Calculated properties

compound  symmetry  theory  remark  volume [A^3/atom]
CaNi2Sn2O7  I4/mmm, No. 139  optPBE-vdW  not the ground state  12.2
Pb2Zn2S3Te  P3m1, No. 156  PBEsol+U  -  26.7
Hf2AlC  C2/m, No. 12  HSE  -  16.6
ScAgZnAl  F-43m, No. 216  PET-OMAD-S (machine-learned potential)  -  16.5